DFT results

| Formula | Theory | Work of separation [J m-2] | Minimum interfacial distance [angstrom] | Interface dipole barrier [eV] |
|---|---|---|---|---|
| Ba2ZrS4(001)/Pb3O4(100) junction | r2SCAN+rVV10 | 0.41 | 1.71 | -1.58 |